Calculated properties

According to DFT (r2SCAN), SmPtSi (I4$_1$md) has a spin polarisation of the current, negative for the minority spin of 0.0 %, a lowest plasma frequency of any direction of 3.62 eV, a highest plasma frequency of any direction of 4.02 eV, a resistivity times mean free path of 15.3 10⁻¹⁶ Ω m², a resistivity times mean free path, along the best axis of 13.8 10⁻¹⁶ Ω m² and a resistivity times mean free path, along the worst axis of 19.6 10⁻¹⁶ Ω m².
At the DFT-PBE level, La$_3$In (P6$_3$/mmc) shows a spin polarisation of the current, negative for the minority spin of 0.0 %.
At the DFT (r2SCAN) level, Pt$_5$InSi (P4/mmm) shows a spin polarisation of the current, negative for the minority spin of 0.0 %, a lowest plasma frequency of any direction of 4.25 eV, a highest plasma frequency of any direction of 4.79 eV, a resistivity times mean free path of 14.3 10⁻¹⁶ Ω m², a resistivity times mean free path, along the best axis of 13.6 10⁻¹⁶ Ω m² and a resistivity times mean free path, along the worst axis of 15.9 10⁻¹⁶ Ω m².
At the DFT-PBE level, Y$_3$Al (P6$_3$/mmc) shows a spin polarisation of the current, negative for the minority spin of 0.0 %.